Calculated properties

the rocksalt InTe(001) surface (film thickness 12.3 Å) was studied in PBEsol, where its work function Φ equals 4.36 eV.